DFT results

1. monolayer BiClTe stacked on monolayer TeO2: r2SCAN+rVV10 interlayer adhesion energy 12.7 meV Å⁻², interfacial distance 3.26 angstrom